Calculated properties

1. cubic SnIrSc (space group F$\bar{4}$3m): GGA-PBEsol (remark: without LO-TO splitting) highest-frequency Γ mode without LO–TO splitting 219 1/cm